First-principles data

At the r2SCAN level, a two-dimensional (2D) nanosheet of InSbSe3 (remark: doubtful: it includes the strain energy of another functional's geometry) shows a formation energy of -0.4 eV/atom.

According to PBEsol, Ge2HfSi2Ti in F222 has a formation energy of -0.5 eV/atom.

According to AM05, Nb2Si4TiZr in Pmm2 (remark: doubtful: it includes the strain energy of another functional's geometry) has a formation energy of -0.5 eV/atom.

According to PBEsol, GaIn3O8Zn2 in R-3m has a formation energy of -1.6 eV/atom.

At the PET-OMat-S (machine-learned potential) level, Cd2HgTe3 in I-4m2 shows a formation energy of -0.4 eV/atom.

At the LAK level, InNbS4 in R-3m (remark: doubtful: it includes the strain energy of another functional's geometry) shows a formation energy of -0.6 eV/atom.

According to PBE, HfO6Pb2Ti in P4/mmm has a formation energy of -2.4 eV/atom.

At the PBEsol level, AlC2W3 in P63/mmc shows a formation energy of 0.1 eV/atom.

At the PET-OMAD-S (machine-learned potential) level, WMoCSi in Pmm2 shows a formation energy of -0.1 eV/atom.

According to PBEsol, GaInTe2 in I222 has a formation energy of -0.2 eV/atom.

At the PBE level, LN-type O3SnZn shows a formation energy of -1.4 eV/atom.

At the PBE+D3(BJ) level, CdO2Sn in P4mm shows a formation energy of -1.0 eV/atom.